TiCuPt<sub>3</sub>Al (#38) was studied in MACE-MPA-0 (machine-learned potential), where its mean atomic volume equals 14.9 A^3/atom.
ZnAg<sub>2</sub>SnS<sub>4</sub> (#23) was studied in PBEsol0, where its computed direct band gap equals 3.067 eV.
Within r²SCAN+D3(BJ), CdI2-type nickel dioxide is found to have a m<sub>e</sub>* of 0.84 m_e.
Within MACE-MPA-0 (machine-learned potential), CdZnSnO<sub>4</sub> (#51) (-3% uniaxial strain along [001]) is found to have a strain energy of 3.909 meV per atom and a uniaxial stress (tension positive) of -3.113 GPa.
Within PET-OMat-S (machine-learned potential), CoRh (#62) is found to have a G<sub>VRH</sub> of 90.68 GPa, a Young's modulus (Voigt–Reuss–Hill average) of 217.0 GPa, a Poisson's ratio (Hill) of 0.196, an isotropic aggregate V<sub>P</sub> of 4.754 km/s, an isotropic aggregate V<sub>S</sub> of 2.922 km/s and an elastic-constant Debye temperature T<sub>D</sub> of 412.0 K.
Within r²SCAN, Ba<sub>4</sub>Ga<sub>6</sub>O<sub>12</sub>S (#217) (on the lattice of Sr4Ga6O12S) is found to have an absorption edge at α = 10 μm⁻¹ of 4.714 eV, a reflectance R at λ = 589 nm of 8.521 %, an optical constant n at 589 nm of 1.825, an extinction coefficient at 589 nm of 0.000, an optical constant n at 193 nm of 1.913 and an extinction coefficient at 193 nm of 0.321.
ordered HfS<sub>0.5</sub>Te<sub>1.5</sub> (#12) was studied in r²SCAN+D3(BJ), where its shortest center-to-vertex distance in the Hf coordination polyhedron equals 2.523 angstrom.
Within PBEsol, LiIBr2 (R-3m) is found to have a lowest ω<sub>opt</sub>(Γ) (< 0 if imaginary) of 49.97 cm^-1.